| crystal | symmetry | system | theory | remark | result |
|---|---|---|---|---|---|
| wurtzite GaN | P63mc | vacancy of Ga next to interstitial H, charge 0, spin 1, about Cs symmetry, nucleus: N with 3 Ga at 1.93 to 1.94 Å, with the most spin, mean of 2 alike | r2SCAN on HSE06 geometries | in a test radical the isotropic part was over 25% off the all-electron value | isotropic part of the nitrogen-14 hyperfine tensor 28.3 MHz; axial part b of the ¹⁴N hyperfine interaction (A∥ = a_iso + 2b) 17.8 MHz |
| molybdenite (molybdenum disulphide) | P63/mmc | Ag_{i} defect | r2SCAN+rVV10 with HSE06 band edges + a hydrogenic model with r2SCAN's band mass | a lower state may be missing; less sure for a partly filled d or f shell | donor level (1+/0) above Ev 1.39 eV; donor level (1+/0) below Ec 0.09 eV |